Simulation summary

Compound	Symmetry	System	Theory	Remark	Result
ordered In0.5Ga0.5N	P3m1	-3% [11-20] uniaxial strain	PBEsol	-	E_strain 7.789 meV/atom; uniaxial stress (+ tensile, − compressive) -6.190 GPa
Zn2Sc2O5	P63/mmc	-2.25% equibiaxial strain in (11-20)	PBE	-	E_strain 8.487 meV/atom; average in-plane stress (tensile positive) -4.550 GPa
Hf2TiVO8	Cm	+3.6% equibiaxial strain in (001)	MACE-MPA-0+D3(BJ) (machine-learned potential)	-	E_strain 22.60 meV/atom; average in-plane stress (tensile positive) 6.657 GPa
C15 LaNi2	Fd-3m	+1% equibiaxial strain in (110)	PET-OMat-S (machine-learned potential)	-	E_strain 1.278 meV/atom; average in-plane stress (tensile positive) 1.242 GPa
MgCd2SeTe2	Cm	+3% [010] uniaxial strain	PBEsol	-	E_strain 3.232 meV/atom; uniaxial stress (+ tensile, − compressive) 1.121 GPa
CoSe	P63/mmc	+1% [0001] uniaxial strain	CHGNet 0.3.0 (machine-learned potential)	doubtful: it relaxed to a cell whose proportions differ from the given one's by over 8%	E_strain 0.639 meV/atom; uniaxial stress (+ tensile, − compressive) 1.226 GPa
ordered LiGa0.5Al0.5O2	C2221	-1% equibiaxial strain in (001)	SevenNet-0+D3(BJ) (machine-learned potential)	-	E_strain 0.818 meV/atom; average in-plane stress (tensile positive) -1.190 GPa
AgCu2Au	P3m1	ε_biax = +2.4% in the (10-10) plane, all other strains zero	revPBE	doubtful	E_strain 11.16 meV/atom